Computed values

SrZnSi (P6_3/mmc, No. 194)
functional: DFT (PBE)
magnetic moment: 0.00 μ_B/atom

NaBi3O4(IO3)2 (P1)
functional: DFT (PBE)
magnetic moment: 0.00 μ_B/atom

Li2(N3)Cl (C222, No. 21)
functional: DFT (PBE)
magnetic moment: 0.00 μ_B/atom

KEu2BiO (P4/mmm, No. 123)
functional: r2SCAN meta-GGA
magnetic moment: 2.80 μ_B/atom